Calculated properties

Br2Cl4Cs2S (I4/mmm)
functional: hybrid DFT (HSE06)
theoretical band gap: 2.52 eV

In2AlGaP3As (Cm)
functional: hybrid DFT (HSE06)
theoretical band gap: 1.77 eV